According to r2SCAN+rVV10, Lu2Se3 in Pbcn has a magnetic moment per atom of 0.00 Bohr magnetons per atom.
At the r²SCAN level, the (111) surface of LuOs2 in Fd-3m shows a workfunction of 2.83 eV.